Simulation summary

crystal  case  functional  IAO partial charge of B [e]  intrinsic atomic orbital charge on the acetate ligand [e]  average OH ligand charge (IAO) [e]  maximum hydrogen IAO charge [e]
aqueous-phase [B(C2H3O2)(OH)2]  trigonal planar, singlet, ligand bound by 1 carboxyl O; ligand, in any protonation state: acetate  ωB97M-V/SMD//B3LYP-D4 with no outer waters  1.01  -0.37  -0.32  0.427